DFT results

- thortveitite-type magnesium pyroarsenate (110) surface, 5.1 Å slab: revTPSS conduction band minimum below the vacuum level 3.93 eV
- 3R-molybdenum diselenide (R3m, #160), freestanding sheet, 3-layer-thick film: LDA+SOC (remark: doubtful) conduction band minimum below the vacuum level 4.25 eV
- Sb4SeS5 (Cm), sheet, 1 layer: PBE+D3(BJ) (remark: doubtful) conduction band minimum below the vacuum level 4.86 eV
- Ga5AsSb4 (010) surface (Cm, #8), 8.5 Å slab: r²SCAN+rVV10 conduction band minimum below the vacuum level 3.98 eV
- NiClBr (R3m), sheet, 1 layer: DFT (r2SCAN) (remark: doubtful) conduction band minimum below the vacuum level 4.74 eV
- Janus SnSSe, freestanding sheet, 4-layer-thick film: PBE+D3(BJ) (remark: doubtful) conduction band minimum below the vacuum level 5.92 eV
- potassium yttrium tetrafluoride, (11-20) slab, thickness: approx. 8 Å, indexing: ordered cell, substitution: Cs for outermost K: DFT (PBE) conduction band minimum below the vacuum level 1.00 eV
- Cd2SSe (110) surface (P4/mmm, #123), 11.0 Å slab: PBE+D3 conduction band minimum below the vacuum level 5.05 eV
- TaNbAsP (Imm2), (010) surface, 3.4 Å film: DFT (PBE) conduction band minimum below the vacuum level 4.75 eV
- In4GaAs2Sb3 (R3m), (11-20) surface, 8.9 Å film: DFT (PBE) conduction band minimum below the vacuum level 3.65 eV
- WO2F2 (Cmcm), sheet, 1 layer: DFT-LDA conduction band minimum below the vacuum level 6.60 eV
- β-H2CdO2, freestanding sheet, 4-layer-thick film: PBE+D3(BJ) conduction band minimum below the vacuum level 2.50 eV
- rubidium hexafluoroarsenate (11-20) surface (R-3, #148), 3.8 Å slab: DFT (r2SCAN) conduction band minimum below the vacuum level 2.94 eV
- lithium scandium bismuth sulfide Li2ScBiS4 (C2/m, #12), (010) slab, 7.6 Å slab: DFT (PBEsol) conduction band minimum below the vacuum level 3.22 eV
- zinc-blende InP (F-43m), (110) surface, 18.7 Å film: PBE0@PBE conduction band minimum below the vacuum level 3.67 eV; vs measured: electron affinity = 4.38 eV (single crystal, (110) face, photoelectric threshold minus gap)
- Hg3SeTe2 (100) surface (I-4m2, #119), 9.0 Å slab: DFT (PBE) conduction band minimum below the vacuum level 4.35 eV